Simulation summary

Ti5Sn2P2 [Cmce] by r²SCAN => 3p orbital population per P atom (occupied states) 3.7, centre of gravity of the occupied P 3p states with respect to the Fermi energy -4.58 eV